Computed values

formula	case	theory	remark	reaction energy of the ligand uptake step [eV]
(001) surface of SnF₄	reaction SnCl3* + F* + SiCl4(g) → SnCl4* + SiFCl3(g) at a top Sn atom (originally bonded to 6 F), lateral cell area of 1.65 nm²	HSE06-D3(BJ)//r2SCAN+rVV10	not checked against measurements; a state may be metastable	-0.24
HfF₄(100) with a single HfF₄ unit added	reaction HfBr2* + F* + SiBr4(g) → HfBr3* + SiFBr3(g) at the added Hf atom (originally bonded to 6 F), lateral cell area of 1.52 nm²	RPBE//r2SCAN+rVV10	not checked against measurements	-0.05